Compound	Space group	Case	Theory	Result	expt.
MoW₆Te₁₄	No. 176	-	HSE06	density ρ 8.69 g/cm^3; energy above the lowest-energy combination of other phases 27 meV per atom	-
ZnCdSi₂As₄	No. 82	-	r2SCAN+rVV10	density ρ 4.94 g/cm^3; energy above the lowest-energy combination of other phases 11 meV per atom; atomisation energy per atom 3.33 eV per atom	-
InAgP₄S₆	No. 143	-	r²SCAN	density ρ 2.84 g/cm^3; energy above the lowest-energy combination of other phases 31 meV per atom; atomisation energy per atom 3.38 eV per atom	-
Co₆MgGe₂Si₄	No. 191	-	PBEsol	density ρ 6.82 g/cm^3; energy above the lowest-energy combination of other phases 78 meV per atom; density of states at the Fermi energy 0.38 per eV per atom	-
3R-MoS₂	-	-	vdW-DF-cx	density ρ 5.06 g/cm^3; energy above the lowest-energy combination of other phases -295 meV per atom	density = 5.0098 g/cm³ (3R, single crystal)
CrFeRb₄O₈	No. 11	-	r2SCAN+U	density ρ 3.73 g/cm^3; energy above the lowest-energy combination of other phases 30 meV per atom	-
Zr4O5N	P-42m	-	r²SCAN	density ρ 6.74 g/cm^3; energy above the lowest-energy combination of other phases 115 meV per atom; atomisation energy per atom 7.28 eV per atom; density of states at the Fermi energy 0.23 per eV per atom	-
ordered Hf₀.₅Zr₀.₅As	No. 166	-	r²SCAN	density ρ 8.70 g/cm^3; energy above the lowest-energy combination of other phases 78 meV per atom; atomisation energy per atom 5.61 eV per atom; density of states at the Fermi energy 0.48 per eV per atom	-
CuLi	No. 221	-	r²SCAN	density ρ 4.73 g/cm^3; energy above the lowest-energy combination of other phases 126 meV per atom; atomisation energy per atom 2.64 eV per atom; density of states at the Fermi energy 0.29 per eV per atom	-
Sn₂Ir₄CaSb₉As	No. 1	-	r2SCAN+rVV10	density ρ 9.24 g/cm^3; atomisation energy per atom 4.45 eV per atom	-
Hf₃LiS₆	No. 164	-	r2SCAN+rVV10	density ρ 6.04 g/cm^3; energy above the lowest-energy combination of other phases 17 meV per atom; atomisation energy per atom 5.79 eV per atom; density of states at the Fermi energy 0.26 per eV per atom	-
ZrGe₂	No. 63	-	r²SCAN	density ρ 7.17 g/cm^3; energy above the lowest-energy combination of other phases -43 meV per atom; atomisation energy per atom 5.11 eV per atom; density of states at the Fermi energy 0.26 per eV per atom	-
Mg₂NaK₃Si₂O₈	No. 7	-	r2SCAN+rVV10	density ρ 2.83 g/cm^3; energy above the lowest-energy combination of other phases 2 meV per atom; atomisation energy per atom 5.20 eV per atom	-
Cd₂HgTe₃	No. 36	-	r2SCAN+rVV10	density ρ 6.45 g/cm^3; energy above the lowest-energy combination of other phases 8 meV per atom; atomisation energy per atom 2.21 eV per atom	-
ordered GeTe₀.₅Se₀.₅	No. 166	-	r²SCAN	density ρ 5.99 g/cm^3; energy above the lowest-energy combination of other phases 97 meV per atom; atomisation energy per atom 3.19 eV per atom	-
Ta4OsSi3	I4/mcm	-	r²SCAN	density ρ 13.61 g/cm^3; energy above the lowest-energy combination of other phases 61 meV per atom; atomisation energy per atom 7.32 eV per atom; density of states at the Fermi energy 0.53 per eV per atom	-
π-SnSe	No. 198	-	r²SCAN	density ρ 5.73 g/cm^3; energy above the lowest-energy combination of other phases 22 meV per atom; atomisation energy per atom 3.33 eV per atom	SnSe (Pnma): density = 6.18 g/cm³ (theoretical (fully dense) density), cohesive energy = 619 kJ/mol, or 3.21 eV per atom (heats of formation)
Li5CuO3	Pm	no spin	r2SCAN+U	density ρ 3.12 g/cm^3	-
PdNiHf₂Ge₂	No. 115	-	r²SCAN	density ρ 10.45 g/cm^3; energy above the lowest-energy combination of other phases 52 meV per atom; atomisation energy per atom 5.65 eV per atom	-
Zn₅MgCs₄Te₈	No. 23	-	r²SCAN	density ρ 4.91 g/cm^3; energy above the lowest-energy combination of other phases 3 meV per atom; atomisation energy per atom 2.59 eV per atom	-
Sn₂Mg₆NH	No. 225	-	r²SCAN	density ρ 3.90 g/cm^3; energy above the lowest-energy combination of other phases 82 meV per atom; atomisation energy per atom 2.76 eV per atom; density of states at the Fermi energy 0.03 per eV per atom	-
Ir₂RhNi₂	No. 71	-	r²SCAN	density ρ 15.70 g/cm^3; energy above the lowest-energy combination of other phases 41 meV per atom; atomisation energy per atom 5.78 eV per atom; density of states at the Fermi energy 1.20 per eV per atom	-
TaSi2	I4/mmm	-	r²SCAN	density ρ 9.06 g/cm^3; atomisation energy per atom 6.12 eV per atom; density of states at the Fermi energy 0.258 per eV per atom	TaSi2 (C40, P6222): density = 9140 kg/m³
TaNi₂La₃O₉	No. 14	-	r2SCAN+U	density ρ 7.54 g/cm^3; energy above the lowest-energy combination of other phases 0 meV per atom	-
RhLaAs	No. 109	-	r²SCAN	density ρ 7.96 g/cm^3; energy above the lowest-energy combination of other phases -1 meV per atom; atomisation energy per atom 5.37 eV per atom; density of states at the Fermi energy 0.50 per eV per atom	-
V₂GaNa₃O₄	No. 166	-	r²SCAN	density ρ 4.08 g/cm^3; energy above the lowest-energy combination of other phases 64 meV per atom; atomisation energy per atom 4.57 eV per atom; density of states at the Fermi energy 0.23 per eV per atom	-
V₂PbBaO₇	No. 9	-	r2SCAN+rVV10	density ρ 5.62 g/cm^3; energy above the lowest-energy combination of other phases 19 meV per atom; atomisation energy per atom 5.83 eV per atom	-
NaMg2Bi2	C2/m	-	LDA	density ρ 5.86 g/cm^3; energy above the lowest-energy combination of other phases 51 meV per atom; density of states at the Fermi energy 0.13 per eV per atom	-
Be₂K₂Si₃O₉	No. 14	-	r²SCAN	density ρ 2.63 g/cm^3; energy above the lowest-energy combination of other phases -17 meV per atom; atomisation energy per atom 5.95 eV per atom	-
Ce₂Pb₂N₂Se₃	No. 166	-	r²SCAN	density ρ 7.68 g/cm^3; energy above the lowest-energy combination of other phases 42 meV per atom; atomisation energy per atom 4.73 eV per atom	-
CuSeF	No. 2	-	r²SCAN	density ρ 5.56 g/cm^3; energy above the lowest-energy combination of other phases 55 meV per atom; atomisation energy per atom 3.35 eV per atom; density of states at the Fermi energy 0.22 per eV per atom	-
TiRhPt6BeSi	I4mm	-	r²SCAN	density ρ 15.48 g/cm^3; energy above the lowest-energy combination of other phases 26 meV per atom; atomisation energy per atom 6.03 eV per atom; density of states at the Fermi energy 0.37 per eV per atom	-